First-principles data

With RPBE, we obtain for an In_Sn center (site 2 of 3) in ordered Sn0.5Si0.5C (space group P3m1) (1 in 9) (remark: doubtful: it includes the strain energy of another functional's geometry) a ΔE_sub of 1.05 eV.